formula	symmetry	system	functional	remark	E_surf [J/m2]	observed
Ga2AlP3 (100) surface	Imm2, #44	11.7 Å thick film	r2SCAN+D3(BJ)	-	1.12	-
Al2AsSb (11-20) surface	P3m1, #156	6.3 Å thick film	DFT (PBEsol)	doubtful: it includes the strain energy of another functional's geometry	0.65	-
B1 RbCl (001) surface	-	16.7 Å thick film	r2SCAN meta-GGA	-	0.13	-
Mg3Ru2	P4132	(001) surface, 5.2 Å film	DFT (PBE)	-	1.42	-
stishovite (SiO2)	-	(001) slab, 4.0 Å thick film	r2SCAN+rVV10	doubtful: it includes the strain energy of another functional's geometry	3.51	SiO2 (phase not stated): mean surface energy = 0.2577 J/m² (powder, filler surface in air, sum of dispersion and polar components, gravimetric wetting measurement)
hexagonal GaN (10-10) surface	-	8.3 Å thick film	SevenNet-l3i5 (machine-learned potential)	-	1.52	-
InGaNSb (11-20) surface	P3m1, #156	5.8 Å thick film	DFT (PBE)	-	0.34	-
Nb2C (11-20) surface	P-3m1, #164	7.8 Å thick film	DFT (PBE)	-	2.95	-
rock-salt NiO (001) surface	-	12.6 Å thick film	rigid-ion Morse (force field)	not the ground state	1.11	-
Mn2CoNiP2 (100) surface	Pmn2_1, #31	5.1 Å thick film	DFT (PBEsol)	-	2.30	-
ScTaO4 (100) surface	I-4m2, #119	7.8 Å thick film	r2SCAN meta-GGA	-	0.90	-
body-centered tetragonal In (001) surface	-	20.2 Å thick film	PET-OMat-S (machine-learned potential)	-	0.36	In (I4/mmm): mean surface energy = 0.63 J/m² (generally measured just below the melting point)
HfZrNiP (010) surface	P2_1/m, #11	3.6 Å thick film	DFT (PBEsol)	doubtful: it includes the strain energy of another functional's geometry	2.32	-
W3GeSi5 (010) surface	Cm, #8	9.1 Å thick film	DFT (PBE)	doubtful: it includes the strain energy of another functional's geometry	2.20	-
CeS (110) surface	Fm-3m, #225	5.9 Å thick film	revPBE	doubtful: it includes the strain energy of another functional's geometry	1.04	-
L12 Pd3Fe (111) surface	Pm-3m, #221	4.5 Å thick film	MEAM (force field)	-	1.77	-
Pt2Mo-type VNi2 (110) surface	Immm, #71	10.3 Å thick film	DFT (PBEsol)	doubtful: it includes the strain energy of another functional's geometry	2.55	-
C1b NiMnSb (110) surface	-	4.2 Å thick film	DFT (PBEsol)	doubtful: it includes the strain energy of another functional's geometry	1.57	-
TiMoN (100) surface	I-4m2, #119	6.3 Å thick film	DFT (PBEsol)	-	2.14	-
Al4AsSb3 (010) surface	Cm, #8	4.3 Å thick film	DFT (PBEsol)	-	0.55	-
Cd2SeTe (11-20) surface	R3m, #160	9.1 Å thick film	optB88-vdW	doubtful: it includes the strain energy of another functional's geometry	0.38	-
Mg5S3Se2	R3m	(11-20) surface, 4.1 Å film	rSCAN	doubtful: it includes the strain energy of another functional's geometry	0.47	-
millerite (NiS)	R3m, #160	(11-20) slab, 14.1 Å thick film	DFT-LDA	-	1.04	-
delta′-NbN (11-20) surface	-	10.4 Å thick film	DFT (PBE)	-	2.54	-